Computed values

When Pb3GeS4 (R-3m) is calculated with PBEsol (remark: without LO-TO splitting), the ω_max(Γ) is 240 cm⁻¹.

We ran PBEsol on Hf2CB (I41/amd) and found that its density of states within about 0.2 eV of the Fermi energy is 0.318 states/eV per atom, its VRH shear modulus G is 141.8 GPa, its VRH-averaged elastic modulus E is 347.5 GPa, its C11 is 461.4 GPa, its C12 is 81.50 GPa and its C13 is 82.27 GPa.

We ran PET-OMat-S (machine-learned potential) on AcAg2BS4 (I222) (uniaxially strained by -1.2% along [100]) and found that its V/N is 20.2 A^3/atom.

When BaAu2GaGe (barium gold gallium germanide) (I-4m2) (ε_biax = -1.5% in the (110) plane) is calculated with r2SCAN+SOC, the theoretical band-gap energy is 0.00 eV.

When Al3GaO4 (aluminum gallium oxide) (C2) is calculated with LDA (remark: doubtful), the conduction-band effective mass is 0.91 m_e.

When BeCd2Hg2Se5 (I-4m2) is calculated with r2SCAN+SOC, the formation enthalpy is -0.55 eV/atom.

We ran r²SCAN on gamma-CsPbI3 (Pnma) (-1% biaxial strain in the (001) plane) and found that its strain energy is 0.673 meV per atom and its mean biaxial stress (tension positive) is -0.237 GPa.

We ran PBEsol on MgZn5CdO7 (Cm) and found that its theoretical smallest direct gap is 0.616 eV.